DFT results

[revPBE+D3(BJ)] PbGeC2 in P-4m2, neutral Pb vacancy, 32-atom cell, from the pure elements (remark: doubtful: it includes the strain energy of another functional's geometry): defect formation enthalpy ΔHf = 3.9 eV
[LDA] Ga3PO7 in R3m, #160, neutral point defect V_Ga, 33-atom simulation cell, with respect to the elemental phases: defect formation enthalpy ΔHf = 10.9 eV
[r2SCAN] ZrTiNbN3 in Imm2, #44, neutral point defect Ti_Zr, 30-atom simulation cell, with respect to the elemental phases: defect formation enthalpy ΔHf = -0.1 eV
[PBE] LiAg in P3m1, neutral Ag vacancy (site 2 of 2), 36-atom cell, Ag-rich: defect formation enthalpy ΔHf = 0.9 eV
[LDA] ScIn3O6 in R3, #146, neutral point defect Sc_In (site 2 of 3), 30-atom simulation cell, with respect to the elemental phases (remark: doubtful: it includes the strain energy of another functional's geometry): defect formation enthalpy ΔHf = -5.1 eV
[PBE] IrAl in P3m1, neutral Al vacancy (site 3 of 4), under -3% of biaxial strain in the (0001) plane, 32-atom cell, Al-rich: defect formation enthalpy ΔHf = 1.3 eV
[PBEsol] fcc Ru, neutral point defect V_Ru, 27-atom simulation cell, with respect to the elemental phases: defect formation enthalpy ΔHf = 2.8 eV
[PET-OMAD-S (machine-learned potential)] CuSb2AlTe5 in P3m1, #156, neutral point defect V_Te (site 1 of 5), 36-atom simulation cell, with respect to the elemental phases (remark: doubtful: it includes the strain energy of another functional's geometry): defect formation enthalpy ΔHf = 2.0 eV
[PBEsol] ordered Hf0.5Zr0.5NbO4 in Pmm2, #25, neutral point defect V_Nb, 24-atom simulation cell, with respect to the elemental phases: defect formation enthalpy ΔHf = 2.9 eV
[r2SCAN] TaNb2N3 in P-6m2, #187, neutral point defect V_N (next to 6 Nb), biaxially strained by +1.5% in the (0001) plane, supercell of 24 atoms, pure-element chemical potentials (remark: doubtful: it includes the strain energy of another functional's geometry): defect formation enthalpy ΔHf = 5.1 eV
[PBE] rock-salt PbTe in Fm-3m, neutral Pb-on-Te antisite, 32-atom cell, Te-rich (remark: doubtful: it includes the strain energy of another functional's geometry): defect formation enthalpy ΔHf = 3.0 eV
[PET-MAD-S 1.6 (machine-learned potential)] YLuSe2F2 in R-3m, #166, neutral point defect V_Lu, 24-atom simulation cell, with respect to the elemental phases: defect formation enthalpy ΔHf = 8.5 eV